{"compound": "PbAc2I2 (lead actinium iodide)", "space_group": "R-3m", "method": "rev-vdW-DF2", "density [g/cm³]": 6.92}
{"compound": "YAsO3", "space_group": "P2_1/c", "method": "G₀W₀@r2SCAN", "calculated band gap by G0W0 [eV]": 4.59}
{"compound": "LiAlS2 (lithium aluminum sulfide)", "space_group": "P3m1", "method": "HSE06 hybrid DFT", "calculated band gap [eV]": 2.58}
{"compound": "silver alloyed with 0.08% antimony and having 40 nm grains with Σ5(310) boundaries", "method": "PBE with saddles", "activation energy of silver at the annealed coverage [eV]": 0.428, "solute left in the grains [at%]": 0.015, "segregation energy [eV]": -0.432}